Calculated properties

Calculations on KBr2 (#12) ((100) biaxial strain, ε = +3%) with AM05 yield a lowest zone-center optical phonon frequency (negative if imaginary) of 25.83 cm-1.

Calculations on Nb2CuCS2 (P3m1) (at 2.5 GPa) with r2SCAN yield a lowest zone-center optical phonon frequency (negative if imaginary) of 96.42 cm-1.

Calculations on ZnGePAs (#24) with r2SCAN yield a lowest zone-center optical phonon frequency (negative if imaginary) of 86.52 cm-1, a lattice thermal conductivity (κ_xx + κ_yy + κ_zz)/3 at 300 K of 22.32 W/m-K and an average κ_L at 300 K (isotopically pure) of 23.30 W/m-K.

With r2SCAN, we obtain for CsZnAs (C2/m) a lowest zone-center optical phonon frequency (negative if imaginary) of 32.91 cm-1, a direction-averaged optical dielectric constant of 6.301 and a directionally averaged long-wavelength refractive index of 2.510.